Computed values

spinel Ga2CdO4, neutral antisite cadmium on the gallium sublattice, 28-atom supercell by r2SCAN -> mean outward displacement of first-shell atoms from the defect site 0.191 Å, maximum host-atom displacement Δr_max 0.234 Å
CoSb3 skutterudite, neutral antimony monovacancy, 32-atom supercell by r2SCAN -> mean outward displacement of first-shell atoms from the defect site 0.059 Å, maximum host-atom displacement Δr_max 0.378 Å
Cu2Sb-type AlMnGe (No. 129), neutral germanium monovacancy, 24-atom supercell by PBEsol -> mean outward displacement of first-shell atoms from the defect site -0.087 Å, maximum host-atom displacement Δr_max 0.220 Å
half-Heusler BiPtY, neutral bismuth monovacancy, 24-atom supercell by r2SCAN -> mean outward displacement of first-shell atoms from the defect site 0.098 Å, maximum host-atom displacement Δr_max 0.098 Å